Computed values

| compound | method | remark | Hirshfeld charge on the Ni in the product [e] |
|---|---|---|---|
| homogeneous gas reaction in which Ni(CO)3 oxidatively adds SiH2Cl2 to afford NiH(SiHCl2)(CO)3 | ωB97X-D3(BJ) | the bond is only partly broken in the product | -0.08 |